Simulation summary

Calculations on CaThNi8B2 (P6/mmm) with DFT (r2SCAN) yield a ρ_calc of 8.58 g cm⁻³, an energy relative to the most stable decomposition products of -49 meV per atom, a cohesive energy (E_coh) of 5.23 eV/atom and a N(E_F) of 0.29 per eV per atom. With PBE, for the best-conducting or the mean polarisation, we obtain for Li₂PdZn (F4̄3m) (wavelength: 633, thickness: 10) an energy ħω_pl of the lowest plasma resonance (highest-conductivity or mean polarisation) of 6.77 eV. Calculations on CaY2Ga6 (P6/mmm) with DFT (r2SCAN) yield a solar absorptance of a flat surface of 50 %, a −Re(ε)/Im(ε) at a wavelength of 555 nm of 0.00, a reflectance at 555 nm of 46 %, a daylight transmittance at a film thickness of 10 nm of 33 %, an absolute reflectance anisotropy between polarizations at 555 nm of 12 points and an E_p,mid/E_p,max of the three principal plasma energies of 0.99. Calculations on Li₂Ba₃Ag₂Au₂ (I4/mmm) (wavelength: 530, thickness: 10) with PBE, from the optical spectrum yield a plasma frequency ω_p of the free electrons of 3.56 eV. With r2SCAN+rVV10, we obtain for LiGa₂SbSe₂ (I4̄m2) a ρ_calc of 4.75 g cm⁻³, an energy relative to the most stable decomposition products of 64 meV per atom and a cohesive energy (E_coh) of 3.35 eV/atom. Calculations on BiGa₂Se₄ (P4/nnc) with r2SCAN+rVV10 yield a magnetic moment of 0.00 Bohr magnetons per atom. Calculations on LiTiSiAs (P4/nmm) with anisotropic Eliashberg theory in PBEsol yield a T_c (aniso. Eliashberg) of 0.0 K. Calculations on Hf₄ZnSi (P4/mcc) (wavelength: 1064, thickness: 10) with r2SCAN, from the optical spectrum yield a plasma frequency ω_p of the free electrons of 3.38 eV. Calculations on GeCl2 (P41212) with rev-vdW-DF2 yield a formation energy per atom of -0.91 eV/atom. Calculations on Al₃PS₃ (Cm) with the Wannier-Mott model (on r2SCAN's masses and permittivity) yield a Wannier-Mott exciton radius of 9.3 Å and a Wannier-Mott exciton binding energy of 0.147 eV. Calculations on Sb2SeI (P-3m1) with r2SCAN+rVV10 yield an atomic volume of 32.8 Å^3/atom. With r2SCAN+rVV10, we obtain for SnAsPS (Pmn2₁) a m*_DOS,e of 0.70 m₀, an effective electron mass m_n* in the direction of lowest mass of 0.21 m₀, a heaviest principal electron mass of 0.37 m₀, a splitting between the lowest and next conduction bands at the conduction band minimum of 0.56 eV, a hole density-of-states effective mass of 0.87 m₀ and a minimum eigenvalue of the hole effective-mass tensor of 0.24 m₀. With DFT (r2SCAN), we obtain for PbTeF₆ (Fdd2) a maximum longitudinal piezoelectric stress coefficient of 0.54 C/m2, a hydrostatic piezoelectric coefficient d_h of 11.5 pC/N, a minimum principal piezoelectric strain coefficient for a field along the polar axis of -4.1 pC/N and a k²_max (thickness-shear mode) of 1.6 %. With r2SCAN+rVV10, we obtain for ZrTiSb (I4/mmm) (remark: the magnetic order is undecided) a magnetic moment of 0.05 Bohr magnetons per atom. With DFT (r2SCAN), we obtain for TcRh₂ (R3̄m) a magnetic moment of 0.00 Bohr magnetons per atom. With DFT (r2SCAN), we obtain for magnesium metagermanate (MgGeO₃) (Pbca) an electronic dielectric constant of 3.09, a minimum optical vibrational frequency of 59 1/cm, an ω_max(Γ) with LO–TO splitting of 921 1/cm and a Pekar factor 1/ε_∞ − 1/ε_0 of 0.195. With r2SCAN+rVV10, we obtain for PdHf₂Se₆ (C2/m) a magnetic moment of 0.00 Bohr magnetons per atom. Calculations on LiCuS (P6₃/mmc) with an independent-particle absorption spectrum (r2SCAN+rVV10, shifted to HSE06's gap) yield a birefringence Δn at 589 nm of 0.547, an index of refraction n for 589 nm light of 2.87 and a calculated energy of the absorption threshold above the fundamental gap of 0.02 eV. Calculations on Ga2GeS4 (P-3m1) with r2SCAN+rVV10 yield an atomic volume of 21.4 Å^3/atom. Calculations on ZrNbP (Pnma) with DFT (r2SCAN) yield a ρ_calc of 6.97 g cm⁻³, an energy relative to the most stable decomposition products of -107 meV per atom, a cohesive energy (E_coh) of 6.37 eV/atom and a N(E_F) of 0.45 per eV per atom. With r2SCAN+rVV10, we obtain for Rb₂LuInF₆ (R3) a formation energy per atom of -3.31 eV/atom. With DFT (r2SCAN), we obtain for ordered Na₀.₅Li₁.₅AuIn (P4̄m2) a formation energy per atom of -0.45 eV/atom. With r2SCAN, from the Fermi surface, we obtain for CaRhP (Pnma) a ⟨ω_p⟩ of 3.15 eV. With r2SCAN+rVV10, we obtain for Cu₃In₃Se₄Br₄ (P4̄) a m*_DOS,e of 0.15 m₀, an effective electron mass m_n* in the direction of lowest mass of 0.14 m₀, a heaviest principal electron mass of 0.22 m₀, a splitting between the lowest and next conduction bands at the conduction band minimum of 1.39 eV, a hole density-of-states effective mass of 3.81 m₀ and a minimum eigenvalue of the hole effective-mass tensor of 0.88 m₀. With DFT (r2SCAN), we obtain for CaPb₃Te₄ (Pm3̄m) a magnetic moment of 0.00 Bohr magnetons per atom. Calculations on ordered SnSe₀.₅S₀.₅ (Pmn2₁) with hybrid DFT (HSE06) yield a calculated direct gap E_g^dir of 1.40 eV. With r2SCAN+rVV10, we obtain for SiOSe (P2₁/c) a magnetic moment of 0.00 Bohr magnetons per atom. With mBJ, we obtain for thallous fluoride-I a calculated E_g^dir − E_g (mBJ) of 0.10 eV. With r2SCAN+rVV10, we obtain for InAlF4 (P4/mmm) a ρ_calc of 4.39 g cm⁻³, an energy relative to the most stable decomposition products of 49 meV per atom and a cohesive energy (E_coh) of 4.84 eV/atom. Calculations on KAgO (I4/mmm) (carriers: holes) with PBEsol, with HSE06's band energies yield a μ_p along the axis of maximum hole mobility, from full matrix elements of 2 cm² V⁻¹ s⁻¹, a basal-plane hole mobility (tetragonal, trigonal or hexagonal crystal) of 2 cm² V⁻¹ s⁻¹, a hole mobility parallel to the c axis of a uniaxial crystal of 2 cm² V⁻¹ s⁻¹, a weighted hole mobility μ(m*_DOS/m_e)^(3/2) of 27 cm² V⁻¹ s⁻¹, a hole transport relaxation time τ_h of 4 fs and a thermopower magnitude at a hole density of 10¹⁸ cm⁻³ from the same model of 700 uV/K. Calculations on CsTi₂(PO₃F)₂(PO₄)F₂ (P2/c) with DFT (r2SCAN) yield a calculated E_P at the smallest direct gap of 0.00 eV. With DFT (r2SCAN), we obtain for CsOs3O9 (P6/mmm) a r.m.s. velocity on the Fermi surface of 5.86 10⁵ m/s.